LMBJ run on SbGaCl6 (space group #148) finished: mean electron effective mass = 0.81 m_e
r²SCAN run on Rb2FeSe2 (space group #72) (remark: doubtful) finished: mean electron effective mass = 2.14 m_e